Computed values

SmLa₂O₄Cl (P4/mmm) / HSE12s / volume 19 Å³ per atom
GdSc₂ZnN (P4/mmm), external pressure of 2.5 GPa / PBEsol / volume 18 Å³ per atom
ZnInGaO₄ (indium gallium zinc oxide) (Imma) / PBEsol / volume 12 Å³ per atom
Ag₂CuInS₄ (I4̄2m) / PET-OMat-S (machine-learned potential) / volume 22 Å³ per atom
Ba₂SrPbS₄ (P2/m) / r2SCAN / volume 30 Å³ per atom
MgSnZn₂O₄ (Imm2) / rev-vdW-DF2 / volume 17 Å³ per atom
RbGaHf₂O₆ (P4/mmm) / r2SCAN / volume 14 Å³ per atom
chalcopyrite copper aluminum telluride, biaxially strained by +3% in the (001) plane / HSE06 / volume 28 Å³ per atom
MgZrTe₂ (P6₃/mmc), external pressure of 0.5 GPa / HSE06 / volume 25 Å³ per atom
Na₂SrSe₂ (P3̄m1) / HSE06 / volume 28 Å³ per atom
SnIn₂GeP₄ (Fmm2), biaxially strained by -3% in the (001) plane / r2SCAN / volume 24 Å³ per atom
GaSeF (P63mc) / PBEsol / volume 16 Å³ per atom
Ca₂Ni₂O₅ (P4/mmm), biaxially strained by +3.6% in the (110) plane / r2SCAN / volume 12 Å³ per atom
Na₂LiFeH₆ (Fm3̄m) / PBEsol / volume 9 Å³ per atom
KAgH₃ (I4/mmm) / WC / volume 13 Å³ per atom
Ag2CeN2 (P-3m1), -2.4% biaxial strain in the (0001) plane / PBEsol / volume 14 Å³ per atom
Ge4SSeTe2 (R3m), R3m order with 10% unlike pairs / PET-MAD-S 1.6 (machine-learned potential) / volume 25 Å³ per atom
ScBi₃Sb₂Te₉ (P3m1), -0.5% uniaxial deformation along [112̄0] / rev-vdW-DF2 / volume 33 Å³ per atom
Ga2AlP2As (Pmm2) / PET-MAD-S 1.6 (machine-learned potential) / volume 21 Å³ per atom
Y₂Cu₄As₅ (I4/mmm), +0.8% uniaxial deformation along [110] / PBEsol / volume 17 Å³ per atom
In₂Au₄BiSb (Amm2), +0.8% uniaxial deformation along [010] / PBEsol / volume 22 Å³ per atom
Ag2HgZrS2Te2 (C2) / PET-MAD-S 1.6 (machine-learned potential) / volume 29 Å³ per atom
Fr3CsBrCl3 (Amm2) / HSE06 / volume 47 Å³ per atom
Co₃Pd₅ (P4/mmm) / BEEF-vdW / volume 14 Å³ per atom